Calculated properties

tetragonal Sc4NiCd3 (space group #123) by r²SCAN => formation energy -0.34 eV per atom
monoclinic HgC4N2H14Cl4 (space group #14) by r2SCAN+D4 => formation energy -0.46 eV per atom